First-principles data

Crystal, Space group, System, Theory, Remark, Result
Σ9 (221) symmetric tilt grain boundary about the [1-10] axis in CsCl-type NiAl with Cu in place of Ni, -, 4.06 solute atoms/nm², PBEsol + Landauer transport, the same calculation in r2SCAN missed its lab check on pure metals' clean boundaries; a lower structure may exist; may not be converged, added area-specific resistance vs. the undoped boundary -0.11 fΩ m²; resistance–area product (RA) 0.953 fΩ m²; mean probability of electron backscattering at the interface 50.3 %; Landauer conductance per unit area 0.5282 ×10¹⁵ S/m²
unimolecular gas-phase decomposition of the rearranged MoO2HCl monocation to MoO2H + Cl⁺, -, -, ωB97M-V//ωB97X-D3(BJ), not checked against measurements, energy change on dissociation at 0 K 8.67 eV
reaction Hf(NH3)CpCl2* → Hf(NH3)CpCl* + Cl* on Hf/N-terminated HfN(100), -, -, optB88-vdW//rev-vdW-DF2, this method puts whole depositions too far uphill; the program warned about an electronic state, energy of reaction with all species adsorbed separately -0.01 eV
the reaction acac* → CH3CCHC(CH3)O* + O* on Al/Rh-terminated RhAl(110), -, acac: acetylacetonate, rev-vdW-DF2, -, "stretched C-O bond length in the TS geometry (bond breaking) 1.95 Å; abs(ν_imag) at the TS, rigid slab 349 cm⁻¹; Bader charge on the adsorbate in the transition state (net) -2.08 e; zero-point energy contribution to the forward activation barrier -0.06 eV"
ZrO2 (polar orthorhombic Pca2₁) doped with Sc on 6.25% of the cation sublattice and charge-balanced by vacancies on 1.56% of O sites, -, "(001) layer biaxially strained by +2%, one Zr30Sc2O63 quasirandom cell, no configurational averaging", r2SCAN+rVV10, -, Sc effective coordination number 6.0; mean bond length around Sc 2.147 Å; Zr effective coordination number 6.5; mean bond length around Zr 2.153 Å; O effective coordination number 3.3; mean bond length around O 2.153 Å
first transition state in the aqueous cleavage of the Si-N bond of Si(NH2)2(OH)-NHSiH3 (a cluster model of silicon nitride) by HO2⁻ (keeping its O-O bond), -, "3 further explicit waters, etchant at 1 mol/L, associative path; at this point: Si-O forms", B3LYP-D4/C-PCM, -, Si(central)–N(leaving) bond length 1.728 Å; modulus of the imaginary frequency ωi 131 cm⁻¹; Si-O distance (forming bond) 2.489 Å; forming bond–leaving group bond angle 85 deg
"aqueous Si(CH3)(NH2)2-NHSiH3 + HF + H3O⁺ reaction (Si–N cleavage, SiCN cluster model)", -, "associative mechanism, not the lowest pathway located, 3 additional explicit waters, preformed etchant complex at 1 mol/L", r2SCAN-D4/SMD//B3LYP-D4, this method missed its lab check; ωB97M-V's Si-N barriers are far below those from measured etch rates, Gibbs free energy barrier at 25 °C (largest rise from the reactants or any preceding minimum) 39.6 kJ mol⁻¹
bare MgO(100), -, "reaction Mg* + HCOOH(g) → Mg(HCOO)* + H* (on O) at a top Mg atom (originally bonded to 5 O), 1.41 nm² cell", rev-vdW-DF2//r2SCAN+rVV10, not checked against measurements, energy of reaction for ligand uptake -1.38 eV
the gas-phase ligand exchange WOF4 + BH3 → WH(O)F3 + BH2F, -, -, PW6B95-D3(BJ)//ωB97X-D3(BJ), not checked against measurements, ΔrH(298 K) -20.3 kJ mol⁻¹
gaseous InEt3⁻, -, "doublet, anion of: triethylindium", ωB97X-D3(BJ), -, Hirshfeld charge on In 0.12 e; Hirshfeld charge of each ethyl fragment -0.38 e; Hirshfeld Nα − Nβ for the In atom 0.73; Hirshfeld spin population on each ethyl ligand 0.09
Cl_S in free-standing monolayer 2H-WS2 under 4% biaxial tensile strain, -, -, HSE06 hybrid DFT, -, "thermodynamically stable charge state with the Fermi level at mid-gap 1 e; largest stable q (signed) 1 e; stable charge state, min. 0.00 e"
IGZO, P2/m, "missing In atom paired with W at the In position (VIn–WIn), Ga and Zn ordered in rows, charge +1, spin 1/2, on the In site with 6 O at a mean 2.19 Å and the In site with 6 O at a mean 2.19 Å, about C1 symmetry, nucleus: In with 6 O at 2.13 to 2.24 Å, 5.06 Å from the atom with the most spin", HSE06 hybrid DFT, the isotropic part lacks core polarization, smallest-magnitude principal component of the indium-115 hyperfine interaction -4.39 MHz; principal ¹¹⁵In hyperfine coupling constant of intermediate magnitude -5.04 MHz; ¹¹⁵In hyperfine A-tensor eigenvalue with the largest absolute value -5.24 MHz